Computed values

DFT (PBEsol) run on Ca3La3Pb2 [R-3m], neutral Pb vacancy (site 2 of 2), 32-atom cell finished: DOS near EF (about ±0.4 eV) = 0.967 states/eV per atom
DFT (PBEsol) run on Ta₃Nb₄VC₅N₃ [Cm] finished: DOS near EF (about ±0.4 eV) = 0.583 states/eV per atom, ΔE_mix vs. Cm Ta₃Nb₄VN₈ and Cm Ta₃Nb₄VC₈ = -19.42 meV/atom
DFT (PBEsol) run on Ti₄CN₃ [P4/mmm] finished: DOS near EF (about ±0.4 eV) = 0.360 states/eV per atom
DFT (PBEsol) run on YbBiSb [Amm2], Pb-on-Sb substitution (next to 4 Bi, 2 Sb and 6 Yb), 1 in every 12 substituted (remark: doubtful) finished: DOS near EF (about ±0.4 eV) = 0.367 states/eV per atom
DFT (r2SCAN) run on Ag₃Cd [P6₃/mmc], neutral Cd monovacancy, supercell of 24 atoms (remark: doubtful) finished: DOS near EF (about ±0.4 eV) = 0.296 states/eV per atom
DFT (PBE) run on RuNbO₄ [Cmmm], Cl-on-O substitution (next to 2 Nb and 1 Ru), 1 in every 16 substituted finished: DOS near EF (about ±0.4 eV) = 0.559 states/eV per atom
DFT (PBEsol) run on MnCoAlSi [F4̄3m] (remark: doubtful) finished: DOS near EF (about ±0.4 eV) = 0.688 states/eV per atom
DFT (r2SCAN) run on TaWSi₄ [C2/m], neutral W monovacancy, supercell of 36 atoms finished: DOS near EF (about ±0.4 eV) = 0.282 states/eV per atom
DFT (PBEsol) run on CoNiSi₄ [P4/mmm], neutral C at an interstitial site, supercell of 24 atoms finished: DOS near EF (about ±0.4 eV) = 0.232 states/eV per atom
DFT (PBEsol) run on MnFe₂Ni₉ [P4/mmm], Au-on-Ni substitution (site 2 of 4), 5.56% Au-doped finished: DOS near EF (about ±0.4 eV) = 0.796 states/eV per atom, degree of spin polarisation around EF = -41.38 %, M_tot per cell = 28.4 μB, largest on-site spin moment = 3.373 μB
DFT (r2SCAN) run on Pt₂Al₃Ga [Pn3̄m] (remark: doubtful) finished: DOS near EF (about ±0.4 eV) = 0.319 states/eV per atom
LDA (VWN) run on TaMoS₃Se [P3m1], As-on-S substitution (site 2 of 3), 16.7% As-doped (remark: doubtful) finished: DOS near EF (about ±0.4 eV) = 0.542 states/eV per atom